Simulation summary

tetragonal RuZnSn4 (#140) was studied in r2SCAN, where its quadrupole coupling size (Zn) equals 21.9 MHz, its highest NQR line (Zn) equals 6.57 MHz, its field gradient Vzz (Sn) equals 5.52 ×10²¹ V/m² and its field gradient's asymmetry (Sn) equals 0.96.